First-principles data

HISS gives the point defect W_Re in monoclinic LiBa₂ReN₄ [P2₁/m] (12.5% W) (remark: doubtful) a calculated width of the largest electronic gap close to E_F of 1.940 eV. Measurements on undoped BP (adamantine, F-43m) find a band gap of 2.0 eV (300 K). DFT-HSE06 gives the point defect Mn_B in zinc-blende boron monophosphide (1 in 27) a calculated width of the largest electronic gap close to E_F of 1.908 eV and a calculated ε(lowest unoccupied) − ε(highest occupied) of 1.908 eV. DFT-HSE06 predicts that monoclinic ordered Sn₀.₂₅Ge₀.₇₅Se₀.₂₅Te₀.₇₅ [Pm] has a calculated width of the largest electronic gap close to E_F of 0.713 eV and a calculated ε(lowest unoccupied) − ε(highest occupied) of 0.713 eV. Experimentally, ZnSiAs2 (I-42d) has a band gap of 1.7 eV (chalcopyrite, 298 K). PBEsol+U predicts that chalcopyrite ZnSiAs2 [I-42d] has a calculated width of the largest electronic gap close to E_F of 1.048 eV and a calculated ε(lowest unoccupied) − ε(highest occupied) of 1.048 eV.